1. V4MoPt5 [No. 123], (110)-oriented surface, slab thickness = 7.6 Å: PBEsol ⟨dNN⟩ 2.585 angstrom, film thickness measured between the outermost atomic centers 5.593 angstrom, minimum distance between any two atoms 2.520 angstrom
2. CaYAuAg [No. 216], (110)-oriented surface, slab thickness = 7.6 Å: r²SCAN ⟨dNN⟩ 3.009 angstrom, film thickness measured between the outermost atomic centers 5.466 angstrom, minimum distance between any two atoms 2.887 angstrom
3. Mg2Y3Au3Zn [No. 38], (010)-oriented surface, slab thickness = 13.0 Å: r²SCAN ⟨dNN⟩ 2.819 angstrom, film thickness measured between the outermost atomic centers 11.40 angstrom, minimum distance between any two atoms 2.727 angstrom
4. CrRh2, (10-10)-oriented slab, thickness of about 12 Å, with substitution of the outermost Rh by Ru: PBEsol ⟨dNN⟩ 2.483 angstrom, height difference Δz between the highest and lowest atoms 10.27 angstrom, distance from a substituent to the closest unsubstituted atom of the slab 2.412 angstrom